Computed values

Task: estimate the r2SCAN+rVV10 result for Zr2Sc3K3O10 (#8).
Answer: density 3.57 g cm⁻³ and cohesive energy 6.42 eV/atom

Task: estimate the DFT-PBE result for Y5C8Cl2 (#12).
Answer: calculated E_gap 0.00 eV